Simulation summary

Task: estimate the rev-vdW-DF2 result for Y2O2S [#194].
Answer: energy of formation -3.4 eV per atom